clean Cu(111) surface, bis(cyclopentadienyl)dimethylhafnium adsorbed on a full inhibitor layer of pyridine (bound by pyridine → C5H4N* + ½ H2; 4.7 per nm²), supercell area of 1.48 nm² by r2SCAN+rVV10 → d_min(Hf_molecule–H_inhibitor) 3.42 angstrom, height of the precursor Hf atom above the topmost heavy atom of the undisturbed layer 4.0 angstrom, net Bader charge of the adsorbed molecule -0.01 e